Simulation summary

Mg at the Σ3 (112)[1-10] symmetric tilt grain boundary in fcc Cu, one solute atom per 0.63 nm²; r²SCAN (remark: this method missed its lab check); segregation energy from a substitutional site in bulk Cu (negative if bound) (most stable site) -0.33 eV
P at the coincidence interface of Cu(111) with N-terminated TiN(111), substituting on the most open Cu site, one solute atom per 0.66 nm², matched at 4:3 surface cells, rotated by 30°, TiN strained by -2.4% and -2.4%; r²SCAN (remark: not checked against measurements; an idealized interface, with no sites tried inside the TiN); segregation energy from a substitutional site in bulk Cu (negative if bound) 0.21 eV
Ti segregant at the Ta-terminated Cu(111)/WC-type TaN(0001) coincidence interface, lowest-energy interstitial site, 1 solute per 0.66 nm², 4:3 surface-cell coincidence, twist 30°, TaN strain -0.6% and -0.6%; r²SCAN (remark: not checked against measurements; an idealized interface, with no sites tried inside the TaN); segregation energy from a substitutional site in bulk Cu (negative if bound) 1.02 eV
Pd at the coincidence interface of Cu(111) with β-Si3N4(0001), substituting on the most compressed Cu site, one solute atom per 0.50 nm², matched at 9:1 surface cells, rotated by 0°, Si3N4 strained by -0.3% and -0.3%; r²SCAN (remark: not checked against measurements; an idealized interface, with no sites tried inside the Si3N4); segregation energy from a substitutional site in bulk Cu (negative if bound) -0.03 eV
Si segregant at the O-terminated Cu(111)/SiO2(0001) coincidence interface (SiO2 as α-quartz), lowest-energy interstitial site, 1 solute per 0.66 nm², 4:1 surface-cell coincidence, twist 0°, SiO2 strain 2.8% and 2.8%; r²SCAN (remark: not checked against measurements; an idealized interface, with no sites tried inside the SiO2); segregation energy from a substitutional site in bulk Cu (negative if bound) -0.54 eV